{"compound": "TiSi2", "space_group": "Fddd", "system": "free-standing 1.57 nm diameter [100] nanowire, with a the shortest axis and c the longest, 66 atoms per repeat, as Ti22Si44", "method": "RPBE on rescaled r²SCAN geometries", "remark": "partly reconstructed from the ideal cut", "electronic density of states at the Fermi energy, N(E_F) [states/(eV atom)]": 0.484}